r²SCAN+rVV10 predicts that orthorhombic Au1 Cs3 I2 (Amm2, No. 38) has a density-of-states mass of the electrons of 1.50 mₑ, a density-of-states mass of the holes of 2.70 mₑ, an electrons' least distance to the next band, among the states near their edge of 1.27 eV, an electron mass in the lightest direction of 0.32 mₑ, a distance from the electrons' edge to the other spin's of 0.00 eV and an electrons' distance to the next band at their edge of 1.41 eV.
r2SCAN meta-GGA predicts that tetragonal Co1 Pt4 (I4/mmm, No. 139) has an energy of formation of -0.08 eV/atom.
r2SCAN meta-GGA gives the (010) facet of orthorhombic Ir2 Ni4 O16 Pd1 Pt1 (Cmm2, No. 35) a work function of 7.08 eV.
r²SCAN+rVV10 predicts that the (310) facet of mixed-valence perovskite CsAuI₃ has a surface energy of 0.27 J/m2.
r2SCAN meta-GGA gives Ti9Si12Se2S (Imm2) a net moment of 0.00 μB/atom.
r²SCAN+rVV10 predicts that the (110) surface of RbMgWN3 (Cmcm) has a surface energy of 1.00 J/m2.
r²SCAN+rVV10 gives triclinic F30 O6 Te7 (P1̄, No. 2) an energy of formation of -2.00 eV/atom.
r2SCAN meta-GGA predicts that hexagonal N2 W1 (P6₄22, No. 181) has a net moment of 0.00 μB/atom.
HSE06 hybrid DFT predicts that cubic Bi13 O20 (I23, No. 197) (remark: the magnetic order is undecided) has a largest atomic moment of 0.20 μB and a magnetisation of 0.02 T.
r²SCAN+rVV10 predicts that orthorhombic In2 S1 Te2 (Imm2, No. 44) has a density of 5.25 g/cm³, an energy above competing phases of 45 meV/atom and a cohesive energy of 3.17 eV/atom.
GGA-PBEsol predicts that tetragonal O12 Si4 Sr2 Th1 (P4/nbm, No. 125) has a bulk modulus of 125 GPa.
r2SCAN meta-GGA gives the (010) facet of orthorhombic Pt4 Si1 (Cmmm, No. 65) a surface energy of 1.67 J/m2.
r2SCAN meta-GGA predicts that the (001) facet of tetragonal Mo3 Sb1 (P4/nmm, No. 129) has a work function of 4.84 eV.
r²SCAN+U predicts that Sr8Fe7WO24 (Pm-3m) (remark: the crystal is unstable) has an energy to give off O2 of 0.81 eV per molecule.
r2SCAN meta-GGA gives triclinic Ge24 O72 Pb1 Si11 (P1, No. 1) a density of 3.47 g/cm³ and a cohesive energy of 5.33 eV/atom.
r²SCAN+rVV10 gives Li2AgI3 (Cmc21) a shear modulus of 5 GPa and a Young's modulus of 14 GPa.
r²SCAN+rVV10 gives hexagonal P7 Pt9 Sr5 (P6̄, No. 174) a density of 10.36 g/cm³, an energy above competing phases of 147 meV/atom, a cohesive energy of 5.19 eV/atom and a states at Fermi level of 0.40 per eV per atom.
r²SCAN+rVV10 gives CsAgHg2Si2Te6 (P-1) a calculated least direct gap of 1.48 eV.
r2SCAN meta-GGA predicts that monoclinic Ba2 Ir3 O10 (C2/m, No. 12) has a density of 8.59 g/cm³, an energy above competing phases of 28 meV/atom, a cohesive energy of 5.08 eV/atom and a states at Fermi level of 0.17 per eV per atom.
r2SCAN meta-GGA predicts that cubic C2 Co6 In1 Sn1 (Fm3̄m, No. 225) has a density of 9.06 g/cm³, an energy above competing phases of 113 meV/atom, a cohesive energy of 4.81 eV/atom and a states at Fermi level of 0.43 per eV per atom.
GGA-PBEsol gives MoBe2 (Fd-3m) a resistivity times mean free path of 23.7 10⁻¹⁶ Ω m², a resistivity times mean free path, along the best axis of 23.7 10⁻¹⁶ Ω m², a resistivity times mean free path, along the worst axis of 23.7 10⁻¹⁶ Ω m² and a spin polarisation of the current, negative for the minority spin of 0.00 %.
r²SCAN+U gives monoclinic O4 Rh1 V1 (P2₁, No. 4) a magnetisation of 0.00 T.
r²SCAN, over all directions predicts that monoclinic Bi1 Cu1 O2 (P2₁/m, No. 11) has a mean electron mass of 0.45 m_e.
r²SCAN+rVV10 predicts that AlIrCl6 (P2/c) has a net moment of 0.00 μB/atom.
r2SCAN meta-GGA gives Ga3Al5O12 (R3) a volume of 8.9 Å³/atom.
HSE06 hybrid DFT gives AgZn2AlS4 (I-42m) a calculated band gap of 3.03 eV.
r2SCAN meta-GGA predicts that the (101̄1) facet of hexagonal Au1 Hf2 (P6₃/mmc, No. 194) has a surface energy of 1.58 J/m2.
HSE06 hybrid DFT gives Na11LiNb4O15(O2) (Cm) a net moment of 0.00 μB/atom.
r2SCAN meta-GGA gives the (201̄) facet of monoclinic B3 Pd16 (C2/c, No. 15) a work function of 4.63 eV.
r²SCAN+rVV10 gives orthorhombic S16 W9 (Cmcm, No. 63) a net moment of 0.00 μB/atom.
r2SCAN meta-GGA predicts that the (001) surface of SrCu2O2 (C2/m) has a surface energy of 0.53 J/m2.
r²SCAN+rVV10 gives hexagonal Ba1 O5 Sr4 (P6₃/mmc, No. 194) a bulk modulus of 93 GPa.